compound; symmetry; system; method; remark; substitutional energy [eV]
MnSnO3; R3c; Bi substituting for Sn, 1 in 8; PW91; doubtful: it includes the strain energy of another functional's geometry; 1.35
GeSiO₄; Cmmm; N_O defect (next to 2 Ge and 1 Si), 1 of 16 replaced; PBE+D3(BJ); doubtful: it includes the strain energy of another functional's geometry; 4.30
AuCu3Sn4; C2/m; Cd substituting for Au, 1 in 4; r2SCAN; doubtful: it includes the strain energy of another functional's geometry; 0.96
InGaAl₂O₆; R3; Sn_Ga defect, 1 of 4 replaced; PET-OMat-S (machine-learned potential); -; 1.89
InAlO₃; R32; Ge_In defect, 1 of 8 replaced; PBE; doubtful: it includes the strain energy of another functional's geometry; 1.52
W2MoN3; Cm; V substituting for Mo, 1 in 6; PBE; -; -2.03
Bi₃SbSe₃Te₃; -; I_Se defect (next to 3 Bi) in a sheet, 1 of 6 replaced; PBE; -; 0.32
Na3Li3Bi2; P-6m2; Te substituting for Bi (next to 2 Li and 9 Na), 1 in 6; PET-OMat-S+D3(BJ) (machine-learned potential); -; -1.28
InGa₂PAs₂; P3m1; Cd_In defect, 1 of 4 replaced; rSCAN; doubtful: it includes the strain energy of another functional's geometry; 0.76
TaRu₂Al; P4/mmm; Mo_Ta defect, 1 of 8 replaced; r2SCAN; doubtful: it includes the strain energy of another functional's geometry; 1.59
CrNiSe₂; P3̄m1; N_Se defect, 1 of 18 replaced; PET-OMat-S (machine-learned potential); -; 1.14
NiAl₂; P3̄m1; Sn_Al defect, 1 of 18 replaced; r2SCAN; doubtful: it includes the strain energy of another functional's geometry; 1.22
AuAlAsBr; Cc; Ga_Al defect, 1 of 8 replaced; PET-OMat-S (machine-learned potential); -; 0.42
GeSi₂N₄; P2₁/m; C_N defect (site 3 of 4), 1 of 16 replaced; WC; doubtful: it includes the strain energy of another functional's geometry; 3.47
SnSi₄C₅; P3m1; In_Sn defect, 1 of 4 replaced; PBE; -; 0.66
WReO6; P4/mmm; Ta substituting for W, 1 in 4; PBE; doubtful; -1.52
MnSe; R3̄m; Sb_Mn defect, 1 of 14 replaced; PBEsol; -; 1.32
W₂Mo₃Si₃; C2/c; Al_Si defect (next to 4 Mo, 2 Si and 4 W), 1 of 12 replaced; r2SCAN; -; 0.48
AlBSb₂; R3m; Si_B defect, 1 of 7 replaced; revTPSS; doubtful: it includes the strain energy of another functional's geometry; -0.56
MgCNi₃; R3̄m; N_C defect, 1 of 7 replaced; PBEsol; doubtful: it includes the strain energy of another functional's geometry; -0.63
CaCoAuAl₉; P6̄m2; Ga_Al defect (10-fold site), 1 of 18 replaced; r2SCAN; doubtful: it includes the strain energy of another functional's geometry; 0.17
KNaTa₂O₆; P4/mmm; Nb_Ta defect, 1 of 6 replaced; LDA; doubtful: it includes the strain energy of another functional's geometry; 0.86
Sc₃AlN₄; I4/mmm; In_Al defect, 1 of 4 replaced; PET-MAD-S 1.6 (machine-learned potential); -; 2.50
YCI; -; Te_I defect in a sheet, 1 of 8 replaced; PBE; -; 1.10